Calculated properties

With r2SCAN meta-GGA, we obtain for ordered Mg0.4Zn0.6O [#160] a volume of 12 Å³ per atom.

With PET-OMAD-S+D3(BJ) (machine-learned potential), we obtain for In3Al3Sb2As4 [#156] a volume of 27 Å³ per atom.

Calculations on CsNO2 [Imm2] with DFT (PBEsol) yield a volume of 25 Å³ per atom.

With r2SCAN meta-GGA, we obtain for the calcium oxide CaO2 [#63] (-1.5% (001) biaxial strain) a volume of 14 Å³ per atom.